r²SCAN on HSE06 geometries gives a Zr_Si-v_O pair in low quartz (silicon(IV) oxide) (charge +1, spin 1/2, about C1 symmetry, nucleus: O with 2 Si at 1.59 to 1.65 Å, 1.59 Å from the atom with the most spin) (remark: this charge is never the stable one; in a test radical the isotropic part was over 25% off the all-electron value) an a_iso(¹⁷O) of -65.3 MHz and an electron–nuclear dipolar coupling constant T for ¹⁷O (A∥ = A_iso + 2T) of -12.4 MHz.
PBEsol on HSE06 geometries gives a v_O-v_O pair in monoclinic hafnium(IV) oxide (charge -1, spin 1/2, on the O site with 4 Hf at a mean 2.20 Å and the O site with 4 Hf at a mean 2.20 Å, about Ci symmetry, nucleus: O with 3 Hf at 2.04 to 2.13 Å, 3.69 Å from the atom with the most spin, mean of 2 alike) an a_iso(¹⁷O) of -2.63 MHz, an electron–nuclear dipolar coupling constant T for ¹⁷O (A∥ = A_iso + 2T) of -0.37 MHz, an oxygen-17 quadrupole coupling constant (QCC) of -0.47 MHz and a ∫(ρ↑ − ρ↓) dV over the atom's Voronoi cell of 0.014 electrons.
PBEsol on HSE06 geometries gives Ge on Al's site next to a vacancy of Al in alpha-Al2O3 (space group R-3c) (charge -1, spin 1/2, about C1 symmetry, nucleus: O with 3 Al at 1.87 to 1.99 Å, with the most spin) an a_iso(¹⁷O) of -25.4 MHz, an electron–nuclear dipolar coupling constant T for ¹⁷O (A∥ = A_iso + 2T) of -85.8 MHz, an oxygen-17 quadrupole coupling constant (QCC) of -7.82 MHz and a ∫(ρ↑ − ρ↓) dV over the atom's Voronoi cell of 0.560 electrons.